* TlSb$_{3}$(N$_{3}$)$_{12}$ (No. 1): r2SCAN+rVV10 net magnetization 0.00 Bohr magnetons per atom
* CrZr$_{15}$O$_{6}$N$_{18}$ (No. 146), non-spin-polarized: r2SCAN density 5.67 g cm⁻³, cohesion energy 6.89 eV atom⁻¹